| Compound | Space group | System | Method | Remark | Ballistic-limit conductance per cross-sectional area, current crossing the (001) plane [×10¹⁵ S/m²] | Ballistic-limit conductance per cross-sectional area, current crossing the (100) plane [×10¹⁵ S/m²] | Ballistic-limit conductance per cross-sectional area, current crossing the (010) plane [×10¹⁵ S/m²] | Ballistic-limit conductance per cross-sectional area, current crossing the (110) plane [×10¹⁵ S/m²] | Ballistic-limit conductance per cross-sectional area, current crossing the (101) plane [×10¹⁵ S/m²] | Ballistic-limit conductance per cross-sectional area, current crossing the (011) plane [×10¹⁵ S/m²] |
|---|---|---|---|---|---|---|---|---|---|---|
| Pt5Ga3 | Cmmm | r²SCAN meta-GGA geometry, axes labelled b, a, c from longest to shortest | hybrid DFT (HSE06) | the lattice has imaginary phonons at 295 K in one or more functionals | 0.536 | 0.651 | 0.319 | 0.528 | 0.552 | 0.508 |